Calculated properties

rhombohedral Ba2LaRuO6 (R-3) (+2% uniaxial strain along [11-20], other dimensions held) was studied in r2SCAN (remark: not the ground state; without LO-TO splitting), where its highest phonon wavenumber at q = 0 (without LO–TO splitting) equals 720 cm-1.
dhcp palladium (-0.8% uniaxial strain along [11-20]) was studied in PBEsol (remark: without LO-TO splitting), where its highest phonon wavenumber at q = 0 (without LO–TO splitting) equals 230 cm-1.
tetragonal MgHg4Te5 (I-4m2) was studied in PBEsol (remark: without LO-TO splitting), where its highest phonon wavenumber at q = 0 (without LO–TO splitting) equals 257 cm-1.
Within PET-OMat-S+D3(BJ) (machine-learned potential), rhombohedral InGa3Te2Se2 (R3m) (-0.5% biaxial strain in the (0001) plane) (remark: without LO-TO splitting) is found to have a highest phonon wavenumber at q = 0 (without LO–TO splitting) of 281 cm-1.